First-principles data

## Mn7As3 [P63mc]
r²SCAN+rVV10 results
cell volume per atom: 16 Å³ per atom

## Th2PON [P3m1]
DFT-r2SCAN results
cell volume per atom: 19 Å³ per atom